Simulation summary

| crystal | symmetry | case | functional | remark | result |
|---|---|---|---|---|---|
| monoclinic Sr3IrO6 | P2_1/c | - | MS1 | not the ground state | maximum spin magnetic moment on a single atom 1.615 μ_B |
| tetragonal LaY4Au5 | P4/mmm | - | PET-OMat-S (machine-learned potential) | - | elastic tensor component C44 25.05 GPa; Poisson's ratio ν_H in the Hill approximation 0.355; longitudinal sound velocity v_l (polycrystalline) 3.313 km/s; transverse wave speed c_T in a polycrystalline solid 1.570 km/s; Θ_D (elastic) 182.1 K |
| cubic Cs2NaAsBr6 | Fm-3m | neutral Cu in an interstitial position, supercell of 30 atoms | PBEsol | - | maximum host-atom displacement 1.152 angstrom |
| rhombohedral NaDySe2 | R-3m | (11-20)-oriented surface, film thickness 4.1 Å | SCAN+rVV10 | - | maximum spin magnetic moment on a single atom 4.926 μ_B |
| tetragonal YScIn2N4 | P4mm | (110)-oriented surface, film thickness 11.7 Å | r²SCAN | - | γ_surf 0.97 J m-2 |
| beta-PbO2 | P42/mnm | - | LAK | - | theoretical E_gap (HOMO-LUMO) 0.000 eV |
| tetragonal CaCo2B2N | I4/mmm | - | PBEsol | - | bulk modulus 197 GPa |
| orthorhombic Ni5SnAs2 | Immm | (001)-oriented surface, film thickness 16.7 Å | WC | - | electronic DOS in a window of about ±0.2 eV centered on the Fermi energy 0.674 states/eV per atom |
| tetragonal CoPt4Ni | P4/mmm | - | AM05 | - | electronic DOS in a window of about ±0.2 eV centered on the Fermi energy 1.311 states/eV per atom; spin polarisation near the Fermi level -43.01 %; maximum spin magnetic moment on a single atom 1.935 μ_B |
| trigonal Ir2BiO6 | P-31m | - | r²SCAN | not the ground state | net magnetic moment μ 0.26 μ_B/atom |
| InGaN2 | Pmc21 | (010) surface, 11.6 Å film | PBEsol | - | γ_surf 1.50 J m-2 |
| trigonal Au5CuSn6 | P-31m | (10-10)-oriented surface, film thickness 12.9 Å | r²SCAN | - | WF 4.46 eV |
| YPtAg2 | I4/mmm | neutral Ag vacancy, 36-atom cell | MS1 | - | electronic DOS in a window of about ±0.4 eV centered on the Fermi energy 0.305 states/eV per atom |
| monoclinic La2Zn2SiGe | C2/m | - | rev-vdW-DF2 | - | theoretical electronic band gap 0.00 eV |
| Mg2Au3Bi | P4/mmm | (110) surface, 4.7 Å film | PET-OMat-S (machine-learned potential) | - | γ_surf 0.60 J m-2 |
| MnIrCoAl | F-43m | (110) surface, 6.2 Å film | HSE06 | doubtful: it includes the strain energy of another functional's geometry | γ_surf 1.98 J m-2 |